orthorhombic Sc$_{12}$Ni$_5$In (Immm, No. 71) / linear response in r²SCAN / electron-phonon coupling constant λ (r2SCAN): 0.65
t-HfO$_2$ / an optimally tuned hybrid with spin-orbit coupling / calculated band gap: 7.00 eV; vs experiment: HfO2 (phase not stated): band gap = 5.6 eV
trigonal Co$_2$Al (P$\bar{3}$m1, No. 164) / r²SCAN / mean atomic volume: 11.5 Å³ per atom
orthorhombic Au$_4$InSb$_3$ (Cmmm, No. 65) / r²SCAN+rVV10 / calculated band gap: 0.00 eV